monoclinic CoMnSeO6 in C2/c, No. 15; r²SCAN+U; effective density of states in the valence band at room temperature 1.7e+20 cm^-3; ΔE to next VB (same spin) 0.00 eV; energy separation between the spin-up and spin-down valence-band maxima 0.14 eV